Calculated properties

Task: estimate the rev-vdW-DF2//r2SCAN+rVV10 result for the removal of one surface atom as SiH(g) on Si(111):H with one H on every top-layer Si atom, plus 1.7 adsorbed H per nm² (surface area of 1.15 nm² per cell) (remark: not checked against measurements; a rebuilt layer, which a real surface needn't reach; an upper bound).
Answer: minimum removal energy over the sites sampled, any ligands coming from the surface 6.52 eV

Q: What does HSE06//r2SCAN+rVV10 give for the removal of one surface atom as H2O(g) on amorphous HfO2 with 6.7 OH/nm² after adsorption of 6.7 HF/nm² (surface area of 1.20 nm² per cell) (remark: not checked against measurements; a rebuilt layer, which a real surface needn't reach; an upper bound; one patch of a glass that a learned potential made)?
A: The minimum removal energy over the sites sampled, any ligands coming from the surface is 0.68 eV.

Task: estimate the HSE06//r2SCAN+rVV10 result for the removal of one surface atom as SiF4(g) on rearranged form of amorphous Si3N4 with F and NH, after replacing 0.9 N per nm² by 3 F each (surface area of 1.16 nm² per cell) (remark: not checked against measurements; an upper bound; one patch of a glass that a learned potential made).
Answer: minimum removal energy over the sites sampled, any ligands coming from the surface 5.27 eV

Task: estimate the RPBE//r2SCAN+rVV10 result for the removal of one surface atom as AlI2(g) on I-covered Al(111) at a coverage of 7.3 I atoms/nm², starting from the clean surface (surface area of 0.83 nm² per cell) (remark: not checked against measurements; a rebuilt layer, which a real surface needn't reach; an upper bound).
Answer: minimum removal energy over the sites sampled, any ligands coming from the surface 1.48 eV

Q: What does RPBE//r2SCAN+rVV10 give for the removal of one surface atom as CuO(g) on O-covered Cu(111) at a coverage of 1.5 O atoms/nm², starting from the clean surface (surface area of 0.66 nm² per cell) (remark: not checked against measurements; an upper bound)?
A: The minimum removal energy over the sites sampled, any ligands coming from the surface is 4.59 eV.

Q: What does rev-vdW-DF2//r2SCAN+rVV10 give for the removal of one surface atom as AlF3(g) on fluorinated α-Al2O3(0001), with 15.3 bridging F per nm², after adsorbing 0.7 HF per nm² (1.37 nm² cell) (remark: not checked against measurements; an upper bound)?
A: The minimum removal energy over the sites sampled, any ligands coming from the surface is 3.09 eV.

Q: What does HSE06//r2SCAN+rVV10 give for the removal of one surface atom as SiCl(g) on Si0.5Ge0.5(100)-(2×1), with one Cl on each dimer atom (1.23 nm² cell) (remark: not checked against measurements; an upper bound; one random arrangement of the alloy)?
A: The minimum removal energy over the sites sampled, any ligands coming from the surface is 5.25 eV.

Q: What does r2SCAN+rVV10 give for the removal of one surface atom as RuO4(g) on O-covered Ru(0001) at a coverage of 15.9 O atoms/nm², starting from the clean surface (surface area of 0.76 nm² per cell) (remark: not checked against measurements; an upper bound)?
A: The minimum removal energy over the sites sampled, any ligands coming from the surface is 6.88 eV.

Task: estimate the RPBE//r2SCAN+rVV10 result for the removal of one surface atom as SiF4(g) on restructured a-SiO2 with F after adsorption of 2.8 HF molecules per nm² (surface area of 1.45 nm² per cell) (remark: not checked against measurements; a rebuilt layer, which a real surface needn't reach; an upper bound; one patch of a glass that a learned potential made).
Answer: minimum removal energy over the sites sampled, any ligands coming from the surface 0.72 eV

Task: estimate the rev-vdW-DF2//r2SCAN+rVV10 result for the removal of one surface atom as H2O(g) on HF-exposed hydroxylated wurtzite ZnO(0001) surface (initially 5.6 bridging OH per nm², 0.9 HF per nm² adsorbed) (surface area of 1.08 nm² per cell) (remark: not checked against measurements; a rebuilt layer, which a real surface needn't reach; an upper bound; the polar slab has an unscreened field).
Answer: minimum removal energy over the sites sampled, any ligands coming from the surface 1.25 eV

Task: estimate the RPBE//r2SCAN+rVV10 result for the removal of one surface atom as H2O(g) on HBr-treated bixbyite In2O3(111) (bare before treatment, 1.7 HBr/nm² adsorbed) (surface area of 1.78 nm² per cell) (remark: not checked against measurements; an upper bound).
Answer: minimum removal energy over the sites sampled, any ligands coming from the surface 1.76 eV

Task: estimate the RPBE//r2SCAN+rVV10 result for the removal of one surface atom as InH3(g) on H-covered InP(110) at a coverage of 10.9 H atoms/nm², starting from the clean surface (surface area of 1.47 nm² per cell) (remark: not checked against measurements; a rebuilt layer, which a real surface needn't reach; an upper bound).
Answer: minimum removal energy over the sites sampled, any ligands coming from the surface 2.33 eV

Q: What does r2SCAN+rVV10 give for the removal of one surface atom as Ti(g) on initially bare TiN(111), ending in Ti, after replacing 3.2 N per nm² by 3 Cl each (surface area of 0.93 nm² per cell) (remark: not checked against measurements; an upper bound; r2SCAN+rVV10's magnetism here may be an artefact)?
A: The minimum removal energy over the sites sampled, any ligands coming from the surface is 6.56 eV.